We ran r²SCAN on monoclinic Cs2KSnF8 (P2/m, No. 10) and found that its number of electrons in occupied 5p states per Cs atom is 5.9, its normalized first moment of the occupied Cs 5p projected density of states about the VBM is -4.37 eV, its number of electrons in occupied 3p states per K atom is 6.0, its normalized first moment of the occupied K 3p projected density of states about the VBM is -9.76 eV, its number of electrons in occupied 5s states per Sn atom is 0.5 and its normalized first moment of the occupied Sn 5s projected density of states about the VBM is -5.01 eV.
We ran r²SCAN on Zr3Pd3In2Al (Amm2) and found that its number of electrons in occupied 5p states per In atom is 2.4, its normalized first moment of the occupied In 5p projected density of states about EF is -2.82 eV, its number of electrons in occupied 3p states per Al atom is 2.3 and its normalized first moment of the occupied Al 3p projected density of states about EF is -2.99 eV.